DFT results

[the free ion's multiplets] NbNdO₄ (No. 141): effective magnetic moment of the free f ion at room temperature = 3.7 μ_B